TaNbCN (space group P3m1), Se substituting for C, 1 in 9 by SCAN (remark: doubtful: it includes the strain energy of another functional's geometry) → energy of substitution 4.16 eV
Al3BN4 (space group Cmc2_1, #36), substitutional germanium on the boron site (GeB), 1 in 8 by DFT (PBE) → energy of substitution 3.16 eV
Ge2SnTe3 (space group Cm, #8), substitutional indium on the tin site (InSn), 1 in 4 by DFT (PBE) → energy of substitution 0.11 eV
ScHf3Al12 (space group P4mm), Si substituting for Al (site 7 of 8), 1 in 24 by PET-MAD-S 1.6 (machine-learned potential) → energy of substitution 0.17 eV